Simulation summary

| Compound | Theory | Remark | Activation energy in the easiest direction minus the bulk's [eV] | Activation energy in the easiest direction minus the bulk's, plus the segregation energy [eV] |
|---|---|---|---|---|
| GB diffusion of Zr in the Σ5 (210)[001] symmetric tilt GB of fcc Cu | r2SCAN | this method missed its lab check; may depend on the cell's width | 0.11 | -1.39 |